First-principles data

3R-NbS2 (space group #160), two-dimensional (2D) nanosheet, 4-layer
functional: rev-vdW-DF2
electronic DOS in a window of about ±0.2 eV centered on the Fermi energy: 0.853 states/eV per atom

LiSbS2 (001) (space group #15), thickness t = 10.9 Å
functional: HSE03
remark: doubtful: the k-points may have missed a band edge, or a crossing of bands
calculated E_g (direct): 0.327 eV

W3S3TeSe2 (space group Cm)
functional: r2SCAN+D3(BJ)
average interlayer spacing: 6.501 Å

stishovite (SiO2), (001) slab, thickness t = 6.7 Å
functional: PBE+D3(BJ)
electron affinity: 4.45 eV
expt.: SiO2 (amorphous): electron affinity = 0.9 eV (298 K)